Simulation summary

When FeGe (CoSn type (B35), P6/mmm) is measured, the Curie-Weiss temperature is 220 K. r2SCAN linear response gives monoclinic FeGe (transition: Curie) a mean-field Curie temperature from linear-response theory of 1651 K, a Weiss constant θ from linear-response J_ij of 1621 K and a magnon bandwidth from linear-response theory of 879 meV.
r2SCAN linear response predicts that Zr2Fe3Si (space group P63/mmc) (transition: Curie) has a mean-field Curie temperature from linear-response theory of 1106 K, a Weiss constant θ from linear-response J_ij of 1106 K, a magnon bandwidth from linear-response theory of 629 meV and a linear-response spin-wave stiffness constant of 695 meV Å².
r2SCAN linear response predicts that Fe12Rh (space group R-3) (transition: Curie) has a mean-field Curie temperature from linear-response theory of 2201 K, a Weiss constant θ from linear-response J_ij of 2195 K, a magnon bandwidth from linear-response theory of 639 meV and a linear-response spin-wave stiffness constant of 492 meV Å².